Calculated properties

- CuRu in P4/mmm: DFT-PBEsol bulk modulus B_0 243 GPa
- CdAgCuGeS3Se in P1: LC-ωPBE bulk modulus B_0 73 GPa